amorphous Si₃N₄, surface groups: 4.3 NH₂/nm² + 4.3 NH/nm², reaction Mo(cht)(CO)3 → Mo(cht)(CO)2* + CO (Mo(cht)(CO)3 = tricarbonyl(cycloheptatriene)molybdenum) at a full inhibitor layer of acetic acid (bound by AcOH + NH2* → C2H3O2* + NH3; 4.3 per nm²), less one molecule per cell,, 1.16 nm² cell, gas at 10 Pa | transition-state theory on ωB97M-V//r2SCAN+rVV10 (remark: not checked against measurements; its edge-sharing tetrahedra may be unusually reactive; one patch of a glass that a learned potential made; the slab has a lower form; with estimated vibrations) | log10 of the net rate per site in s⁻¹ at 150 °C, ignoring competing reactions: -7.8 | log10 of the net rate per site in s⁻¹ at 250 °C, ignoring competing reactions: -6.6 | log10 of the net rate per site in s⁻¹ at 350 °C, ignoring competing reactions: -5.8
the aqueous cleavage of the Si-O bond of Si(CH2NH2)(OH)2-OSiH3 (a cluster model of a low-k film or a silane's monolayer) by water, 3 further explicit waters, in pure water, associative path | ωB97M-V/C-PCM//B3LYP-D4 (remark: this method missed its lab check; the change with temperature is unreliable) | per-bond log10 TST rate (rate in s⁻¹) in water alone at T = 80 °C: 5.4 | per-bond log10 TST rate (rate in s⁻¹) in water alone at T = 160 °C: 6.6